Simulation summary

At the binary-encounter-Bethe (BEB) theory on G0W0 levels//ωB97X-D3(BJ) level, gaseous RuI(CO)4 (name: tetracarbonyliodoruthenium) (remark: not checked against measurements) shows a total electron-impact ionization cross section at 50 eV of 21.2 Å², a total electron-impact ionization cross section at 70 eV of 22.6 Å², a total electron-impact ionization cross section at 100 eV of 22.2 Å², a total electron-impact ionization cross section at 200 eV of 18.1 Å², a total electron-impact ionization cross section at 500 eV of 11.0 Å² and a total electron-impact ionization cross section at 1000 eV of 6.72 Å².

According to binary-encounter-Bethe (BEB) theory on G0W0 levels//ωB97X-D3(BJ), gaseous In(allyl)3 (name: tris(allyl)indium) (remark: not checked against measurements) has a total electron-impact ionization cross section at 50 eV of 28.6 Å², a total electron-impact ionization cross section at 70 eV of 29.9 Å², a total electron-impact ionization cross section at 100 eV of 28.8 Å², a total electron-impact ionization cross section at 200 eV of 22.7 Å², a total electron-impact ionization cross section at 500 eV of 13.3 Å² and a total electron-impact ionization cross section at 1000 eV of 8.10 Å².